Calculated properties

interstitial O in amorphous Ga-Zn oxide (Ga:Zn = 2:1), at a site where it rests at charge 0 as a peroxide ion, with O bonded to Ga at 1.95 Å, Zn at 2.03 Å, Ga at 2.03 Å, and O bonded to Ga at 1.99 Å, Zn at 2.22 Å, Fermi level at the conduction band minimum, against ½O2 / HSE06 (relaxed in HSE06) (remark: a learned potential made the glass; not checked against measurements, and a related check on crystals missed; one site in one model) / E<sub>f</sub> (q = 0) 1.47 eV
interstitial oxygen close to the interface of SiO<sub>2</sub> with the (11-20) face of 4H-SiC, 0.6 Å into the amorphous SiO2 from interface 1, bonded to 2 Si at charge +2, bonded to 2 Si at charge -2, Fermi level at the VBM of 4H-SiC, against O2 molecules / HSE06 (remark: one site in one model; the defect moves or rebonds away from this site; not checked against measurements) / E<sub>f</sub> (q = +2) -3.56 eV / E<sub>f</sub> (q = +1) -2.34 eV / E<sub>f</sub> (q = 0) -1.51 eV
SiCl<sub>3</sub> on Si-precovered (15.3 nm⁻²) Ni-terminated δ-Ni<sub>2</sub>Si(100), b<a<c, 1.05 nm² cell / optB88-vdW//rev-vdW-DF2 (remark: the same calculation in rev-vdW-DF2 missed its lab check on clean surfaces) / formation energy taking HCl(g), SiH<sub>4</sub>(g) and H<sub>2</sub>(g) as reference states -3.40 eV / adsorption energy penalty vs. the clean surface (positive = weaker binding) 0.64 eV
CHNC adsorbed on Co/Si-terminated CoSi2(110) / optB88-vdW//rev-vdW-DF2 (remark: the same calculation in rev-vdW-DF2 missed its lab check) / formation energy taking CH<sub>4</sub>(g), NH<sub>3</sub>(g) and H<sub>2</sub>(g) as reference states 3.56 eV